First-principles data

Crystal; Space group; Case; Theory; Remark; Net moment [μB/atom]
MnPdAu4Ni6; Pmm2, No. 25; -; r²SCAN; -; 0.63
NpSb; Fm-3m, No. 225; -; HSE03; -; 1.94
Pu2RuOsB8; Amm2, No. 38; -; LDA; not the ground state; 0.73
Ru2Ni2Cu3; R3m; (11-20) surface, 3.9 Å film; r²SCAN; doubtful; 0.68
ErCoSi2; Cmcm, No. 63; -; mBEEF; -; 0.71
MnPd10; C2/m, No. 12; -; HSE06; -; 0.73
Ni5Cu2Au2; Immm, No. 71; -; WC; -; 0.22
PdNi2RhO6; R3, No. 146; -; HSE06; doubtful; 0.30
LaCo2; P6/mmm, No. 191; -; r²SCAN; -; 0.77
TiCo2Al (100) surface; Imm2, No. 44; thickness t = 6.2 Å; r²SCAN; -; 0.39
MnHfF6 (10-10) surface; R-3, No. 148; thickness t = 8.3 Å; PBEsol+U; -; 0.62
Cr2Rh3Pt4 (001) surface; C2/m, No. 12; thickness t = 15.3 Å; LDA; not the ground state; 0.35